DFT results

Q: What does r2SCAN+D3(BJ) give for 2H-tungsten diselenide (P6₃/mmc) (strained +4.5% in shear between [11̄00] and [112̄0])?
A: The lowest zone-center optical phonon frequency (negative if imaginary) is 21.61 cm^-1.

Q: What does PBEsol give for SnPb₃CGe₃ (P3m1)?
A: The lowest zone-center optical phonon frequency (negative if imaginary) is 20.62 cm^-1.

Q: What does PBEsol give for half-Heusler TiIrAs (F-43m) (at 8 GPa)?
A: The lowest zone-center optical phonon frequency (negative if imaginary) is 221.9 cm^-1.

Q: What does PBEsol give for BaScAuTe₃ (P2₁/m)?
A: The lowest zone-center optical phonon frequency (negative if imaginary) is 22.14 cm^-1.